Calculated properties

When a sheet of ordered Sn0.5Ge0.5Se0.5Te0.5 in Pm (2L) is calculated with r2SCAN+rVV10 (remark: doubtful), the CBM depth below vacuum is 3.3 eV.